Simulation summary

r2SCAN+rVV10 predicts that melt-quenched amorphous Hf-Ba-Si-Zr-O-N (cation ratio Hf:Ba:Si:Zr = 50:24:18:8, N/(N+O) = 0.22) (remark: a learned potential made the glass; this method failed its lab check; its conductivities tend to be low) has a Allen-Feldman thermal conductivity (100 K) of 0.316 W/(m K), a Allen-Feldman thermal conductivity (150 K) of 0.411 W/(m K), a Allen-Feldman thermal conductivity (200 K) of 0.481 W/(m K), a Allen-Feldman thermal conductivity (250 K) of 0.533 W/(m K), a Allen-Feldman thermal conductivity (400 K) of 0.619 W/(m K) and a Allen-Feldman thermal conductivity (500 K) of 0.646 W/(m K).
r2SCAN+rVV10 gives amorphous Ge36Te64 (remark: a learned potential made the glass; this method failed its lab check; its conductivities tend to be low) a Allen-Feldman thermal conductivity (100 K) of 0.136 W/(m K), a Allen-Feldman thermal conductivity (150 K) of 0.141 W/(m K), a Allen-Feldman thermal conductivity (200 K) of 0.143 W/(m K), a Allen-Feldman thermal conductivity (250 K) of 0.144 W/(m K), a Allen-Feldman thermal conductivity (400 K) of 0.145 W/(m K) and a Allen-Feldman thermal conductivity (500 K) of 0.145 W/(m K).
r2SCAN+rVV10 predicts that amorphous Al62Y38 oxide (remark: a learned potential made the glass; this method failed its lab check; its conductivities tend to be low) has a Allen-Feldman thermal conductivity (600 K) of 1.23 W/(m K).
r2SCAN+rVV10 predicts that amorphous Al54Si46 oxynitride with 49% N (remark: a learned potential made the glass; this method failed its lab check; its conductivities tend to be low) has a Allen-Feldman thermal conductivity (600 K) of 1.62 W/(m K).
r2SCAN+rVV10 gives melt-quenched amorphous ZrLaTeO$_{x}$ (Zr:La:Te = 35:13:52) (remark: a learned potential made the glass; this method failed its lab check; its conductivities tend to be low) a Allen-Feldman thermal conductivity (100 K) of 0.319 W/(m K), a Allen-Feldman thermal conductivity (150 K) of 0.424 W/(m K), a Allen-Feldman thermal conductivity (200 K) of 0.499 W/(m K), a Allen-Feldman thermal conductivity (250 K) of 0.552 W/(m K), a Allen-Feldman thermal conductivity (400 K) of 0.639 W/(m K) and a Allen-Feldman thermal conductivity (500 K) of 0.665 W/(m K).
r2SCAN+rVV10 gives melt-quenched amorphous Ge–Te–Se (6 at.% Ge, 83 at.% Te and 11 at.% Se) (remark: a learned potential made the glass; this method failed its lab check; its conductivities tend to be low) a Allen-Feldman thermal conductivity (100 K) of 0.133 W/(m K), a Allen-Feldman thermal conductivity (150 K) of 0.137 W/(m K), a Allen-Feldman thermal conductivity (200 K) of 0.138 W/(m K), a Allen-Feldman thermal conductivity (250 K) of 0.139 W/(m K), a Allen-Feldman thermal conductivity (400 K) of 0.140 W/(m K) and a Allen-Feldman thermal conductivity (500 K) of 0.140 W/(m K).
r2SCAN+rVV10 predicts that melt-quenched amorphous TiTaO$_{x}$ (Ti:Ta = 55:45) (remark: a learned potential made the glass; this method failed its lab check; its conductivities tend to be low) has a Allen-Feldman thermal conductivity (100 K) of 0.397 W/(m K), a Allen-Feldman thermal conductivity (150 K) of 0.563 W/(m K), a Allen-Feldman thermal conductivity (200 K) of 0.687 W/(m K), a Allen-Feldman thermal conductivity (250 K) of 0.778 W/(m K), a Allen-Feldman thermal conductivity (400 K) of 0.932 W/(m K) and a Allen-Feldman thermal conductivity (500 K) of 0.983 W/(m K).
r2SCAN+rVV10 gives melt-quenched amorphous SbSe (atomic ratio Sb:Se = 30:70) (remark: a learned potential made the glass; this method failed its lab check; its conductivities tend to be low) a Allen-Feldman thermal conductivity (100 K) of 0.142 W/(m K), a Allen-Feldman thermal conductivity (150 K) of 0.150 W/(m K), a Allen-Feldman thermal conductivity (200 K) of 0.154 W/(m K), a Allen-Feldman thermal conductivity (250 K) of 0.155 W/(m K), a Allen-Feldman thermal conductivity (400 K) of 0.157 W/(m K) and a Allen-Feldman thermal conductivity (500 K) of 0.158 W/(m K).
r2SCAN+rVV10 predicts that melt-quenched amorphous SnMgZnWO$_{x}$ (Sn:Mg:Zn:W = 56:23:16:5) (remark: a learned potential made the glass; this method failed its lab check; its conductivities tend to be low) has a Allen-Feldman thermal conductivity (100 K) of 0.417 W/(m K), a Allen-Feldman thermal conductivity (150 K) of 0.564 W/(m K), a Allen-Feldman thermal conductivity (200 K) of 0.667 W/(m K), a Allen-Feldman thermal conductivity (250 K) of 0.738 W/(m K), a Allen-Feldman thermal conductivity (400 K) of 0.851 W/(m K) and a Allen-Feldman thermal conductivity (500 K) of 0.885 W/(m K).
r2SCAN+rVV10 gives melt-quenched amorphous Ge–Sb–Te–S (24 at.% Ge, 36 at.% Sb, 26 at.% Te and 14 at.% S) (remark: a learned potential made the glass; this method failed its lab check; its conductivities tend to be low) a Allen-Feldman thermal conductivity (100 K) of 0.147 W/(m K), a Allen-Feldman thermal conductivity (150 K) of 0.154 W/(m K), a Allen-Feldman thermal conductivity (200 K) of 0.156 W/(m K), a Allen-Feldman thermal conductivity (250 K) of 0.158 W/(m K), a Allen-Feldman thermal conductivity (400 K) of 0.159 W/(m K) and a Allen-Feldman thermal conductivity (500 K) of 0.159 W/(m K).
r2SCAN+rVV10 gives melt-quenched amorphous Ge–Si–As–Se (19 at.% Ge, 22 at.% Si, 7 at.% As and 52 at.% Se) (remark: a learned potential made the glass; this method failed its lab check; its conductivities tend to be low) a Allen-Feldman thermal conductivity (100 K) of 0.148 W/(m K), a Allen-Feldman thermal conductivity (150 K) of 0.161 W/(m K), a Allen-Feldman thermal conductivity (200 K) of 0.167 W/(m K), a Allen-Feldman thermal conductivity (250 K) of 0.171 W/(m K), a Allen-Feldman thermal conductivity (400 K) of 0.176 W/(m K) and a Allen-Feldman thermal conductivity (500 K) of 0.177 W/(m K).
r2SCAN+rVV10 predicts that melt-quenched amorphous TeO$_{2}$-WO$_{3}$-La$_{2}$O$_{3}$ (20 mol% WO$_{3}$ and 10 mol% La$_{2}$O$_{3}$, balance TeO$_{2}$) (remark: a learned potential made the glass; this method failed its lab check; its conductivities tend to be low) has a Allen-Feldman thermal conductivity (600 K) of 0.560 W/(m K).
r2SCAN+rVV10 predicts that amorphous Zr32Ge5Te63 oxide (remark: a learned potential made the glass; this method failed its lab check; its conductivities tend to be low) has a Allen-Feldman thermal conductivity (600 K) of 0.666 W/(m K).
r2SCAN+rVV10 predicts that melt-quenched amorphous Si$_{0.493}$B$_{0.288}$N$_{0.219}$:H (27 at.% H, mass density 2.011 g cm⁻³) (remark: a learned potential made the glass; this method failed its lab check; its conductivities tend to be low) has a Allen-Feldman thermal conductivity (100 K) of 0.333 W/(m K), a Allen-Feldman thermal conductivity (150 K) of 0.452 W/(m K), a Allen-Feldman thermal conductivity (200 K) of 0.532 W/(m K), a Allen-Feldman thermal conductivity (250 K) of 0.587 W/(m K), a Allen-Feldman thermal conductivity (400 K) of 0.675 W/(m K) and a Allen-Feldman thermal conductivity (500 K) of 0.705 W/(m K).
r2SCAN+rVV10 predicts that amorphous Ge48Se27Te25 (remark: a learned potential made the glass; this method failed its lab check; its conductivities tend to be low) has a Allen-Feldman thermal conductivity (100 K) of 0.170 W/(m K), a Allen-Feldman thermal conductivity (150 K) of 0.180 W/(m K), a Allen-Feldman thermal conductivity (200 K) of 0.184 W/(m K), a Allen-Feldman thermal conductivity (250 K) of 0.185 W/(m K), a Allen-Feldman thermal conductivity (400 K) of 0.188 W/(m K) and a Allen-Feldman thermal conductivity (500 K) of 0.188 W/(m K).
r2SCAN+rVV10 predicts that amorphous Al50Si34B16 oxide (remark: a learned potential made the glass; this method failed its lab check; its conductivities tend to be low) has a Allen-Feldman thermal conductivity (600 K) of 1.13 W/(m K).
r2SCAN+rVV10 predicts that melt-quenched amorphous LaTiZrSiO$_{x}$ (La:Ti:Zr:Si = 60:25:10:5) (remark: a learned potential made the glass; this method failed its lab check; its conductivities tend to be low) has a Allen-Feldman thermal conductivity (100 K) of 0.410 W/(m K), a Allen-Feldman thermal conductivity (150 K) of 0.550 W/(m K), a Allen-Feldman thermal conductivity (200 K) of 0.649 W/(m K), a Allen-Feldman thermal conductivity (250 K) of 0.717 W/(m K), a Allen-Feldman thermal conductivity (400 K) of 0.822 W/(m K) and a Allen-Feldman thermal conductivity (500 K) of 0.853 W/(m K).
r2SCAN+rVV10 gives melt-quenched amorphous titanium silicon niobium oxide (Si/(Ti+Si+Nb) = 0.09, Nb/(Ti+Si+Nb) = 0.07) (remark: a learned potential made the glass; this method failed its lab check; its conductivities tend to be low) a Allen-Feldman thermal conductivity (600 K) of 1.39 W/(m K).
r2SCAN+rVV10 gives melt-quenched amorphous SnWSiO$_{x}$ (Sn:W:Si = 72:18:10) (remark: a learned potential made the glass; this method failed its lab check; its conductivities tend to be low) a Allen-Feldman thermal conductivity (600 K) of 0.731 W/(m K).
r2SCAN+rVV10 gives amorphous Si75Al25 oxynitride with 49% N (remark: a learned potential made the glass; this method failed its lab check; its conductivities tend to be low) a Allen-Feldman thermal conductivity (100 K) of 0.467 W/(m K), a Allen-Feldman thermal conductivity (150 K) of 0.730 W/(m K), a Allen-Feldman thermal conductivity (200 K) of 0.930 W/(m K), a Allen-Feldman thermal conductivity (250 K) of 1.08 W/(m K), a Allen-Feldman thermal conductivity (400 K) of 1.35 W/(m K) and a Allen-Feldman thermal conductivity (500 K) of 1.44 W/(m K).
r2SCAN+rVV10 gives melt-quenched amorphous In–Ge–Te (15 at.% In, 21 at.% Ge and 64 at.% Te) (remark: a learned potential made the glass; this method failed its lab check; its conductivities tend to be low) a Allen-Feldman thermal conductivity (600 K) of 0.139 W/(m K).
r2SCAN+rVV10 predicts that melt-quenched amorphous Hf-O-N (N/(N+O) = 0.43) (remark: a learned potential made the glass; this method failed its lab check; its conductivities tend to be low) has a Allen-Feldman thermal conductivity (600 K) of 0.969 W/(m K).
r2SCAN+rVV10 predicts that melt-quenched amorphous Ag–Ge–As–Se (5 at.% Ag, 23 at.% Ge, 35 at.% As and 37 at.% Se) (remark: a learned potential made the glass; this method failed its lab check; its conductivities tend to be low) has a Allen-Feldman thermal conductivity (600 K) of 0.183 W/(m K).
r2SCAN+rVV10 predicts that melt-quenched amorphous tantalum hafnium oxide (Hf/(Ta+Hf) = 0.11) (remark: a learned potential made the glass; this method failed its lab check; its conductivities tend to be low) has a Allen-Feldman thermal conductivity (600 K) of 0.770 W/(m K).